When ordered In0.75Ga0.25As (No. 160) is calculated with DFT-PBEsol, the cell volume per atom is 27 Å^3/atom.
When cubic BaTiO3 (Pm-3m) is calculated with DFT-PBE (remark: doubtful), the orientationally averaged effective hole mass (harmonic average) is 1.295 m_0.